DFT results

Calculations on titanium replacing tantalum in hexagonal Ga3IrTa2 [P63/mmc] (1 of 12 replaced) with r²SCAN yield a mean density of states in a window of roughly ±0.4 eV centred on EF of 0.497 states/eV per atom. With TPSS, we obtain for orthorhombic Al2NiO8Pt [Pmmm] a mean density of states in a window of roughly ±0.4 eV centred on EF of 0.522 states/eV per atom. With GGA-PBEsol, we obtain for RuInSn [P4/mbm] a mean density of states in a window of roughly ±0.4 eV centred on EF of 0.582 states/eV per atom. Calculations on monoclinic HgIrLa2Rh2 [C2/m] with LDA yield a mean density of states in a window of roughly ±0.4 eV centred on EF of 0.686 states/eV per atom. With SOGGA, we obtain for Ge substituting for Ga (4-fold site) in Sr2Pt4Ga3Si [C222] (1 in 9) a mean density of states in a window of roughly ±0.4 eV centred on EF of 0.441 states/eV per atom. With optPBE-vdW, we obtain for In substituting for Sb in YPd6Sb [P4/mmm] (1 in 4) a mean density of states in a window of roughly ±0.4 eV centred on EF of 0.426 states/eV per atom. With vdW-DF2, we obtain for a neutral O interstitial in Ir8Pt [I4/mmm] (27-atom cell) a mean density of states in a window of roughly ±0.4 eV centred on EF of 1.013 states/eV per atom. With HSE06, we obtain for P substituting for Se in CoSe [P-3m1] (1 in 18) a mean density of states in a window of roughly ±0.4 eV centred on EF of 0.635 states/eV per atom. Calculations on As substituting for Si in V3C2Si [P63/mmc] (1 in 8) with r²SCAN yield a mean density of states in a window of roughly ±0.4 eV centred on EF of 0.676 states/eV per atom. With HSE12s, we obtain for Re substituting for W in HfWRuC [P-6m2] (1 in 8) a mean density of states in a window of roughly ±0.4 eV centred on EF of 0.424 states/eV per atom. With rVV10, we obtain for cubic Ga3U [Pm-3m] a mean density of states in a window of roughly ±0.4 eV centred on EF of 1.015 states/eV per atom and a largest single-site spin moment (m_max) of 2.099 μB. Experiment gives Ga3U (Pm-3m) an ordered moment of 0.95 μB (Cu3Au type, for U, 27 K, neutron diffraction). With HSEsol, we obtain for ZrMnZn4 [F-43m] a mean density of states in a window of roughly ±0.4 eV centred on EF of 0.404 states/eV per atom, a spin polarization near the Fermi level of -38.33 % and a largest single-site spin moment (m_max) of 3.755 μB. With HSE12s, we obtain for a neutral In-on-La antisite (14-fold site) in La9In3C2 [P-3m1] (28-atom cell) a mean density of states in a window of roughly ±0.4 eV centred on EF of 0.603 states/eV per atom. With vdW-DF-C09, we obtain for hafnium replacing calcium in orthorhombic CaIrLa [Pnma] (1 of 8 replaced) a mean density of states in a window of roughly ±0.4 eV centred on EF of 0.678 states/eV per atom. With HSE06, we obtain for monoclinic HfN5Ti3V [Cm] (remark: doubtful: a missing or small moment may come from starting with too little spin, or none) a mean density of states in a window of roughly ±0.4 eV centred on EF of 0.267 states/eV per atom. With GGA-PBEsol, we obtain for hexagonal Au2PdZn3Zr3 [P-62m] a mean density of states in a window of roughly ±0.4 eV centred on EF of 0.697 states/eV per atom. With HSE12s, we obtain for a neutral magnesium antisite on the barium site in tetragonal Al3Ba2Ga4Mg [P-4m2] (30-atom supercell) a mean density of states in a window of roughly ±0.4 eV centred on EF of 0.289 states/eV per atom. Calculations on tungsten replacing molybdenum (14-fold site) in tetragonal Cr4Mo5 [I4/mmm] (6.67% W doping) with r²SCAN+rVV10 yield a mean density of states in a window of roughly ±0.4 eV centred on EF of 0.679 states/eV per atom. With HSE06, we obtain for niobium replacing tantalum in hexagonal Al3RhTa2 [P63/mmc] (1 of 12 replaced) a mean density of states in a window of roughly ±0.4 eV centred on EF of 0.460 states/eV per atom. Calculations on cobalt replacing platinum in Cr3Si-type PtTi3 (1 of 8 replaced) with r²SCAN yield a mean density of states in a window of roughly ±0.4 eV centred on EF of 1.194 states/eV per atom. Calculations on a neutral platinum-site vacancy in trigonal Ca6PtRh [P-31c] (32-atom supercell) with r²SCAN yield a mean density of states in a window of roughly ±0.4 eV centred on EF of 0.582 states/eV per atom. With GGA-PBEsol, we obtain for Zr2TaRh [P4/mmm] a mean density of states in a window of roughly ±0.4 eV centred on EF of 0.911 states/eV per atom. Calculations on B2 CoTi [Pm-3m] with v2-sregTM yield a mean density of states in a window of roughly ±0.4 eV centred on EF of 0.761 states/eV per atom, a spin polarization near the Fermi level of 62.37 % and a largest single-site spin moment (m_max) of 1.144 μB. With HSE06, we obtain for Sn substituting for As (next to 3 Hf and 3 Ta) in HfTa3C2As2 [P3m1] (1 in 8) a mean density of states in a window of roughly ±0.4 eV centred on EF of 0.211 states/eV per atom.